DFT (r2SCAN) gives FeZnAs [P4/nmm] a net magnetic moment μ of 0.00 μB per atom. DFT-PBE gives KAlS2 [C2/c] a net magnetic moment μ of 0.00 μB per atom. r²SCAN+rVV10 gives Ni3V2O8 [R-3m] a net magnetic moment μ of 0.15 μB per atom. r²SCAN+U gives BaCo2O4 [Cmc21] a net magnetic moment μ of 0.00 μB per atom.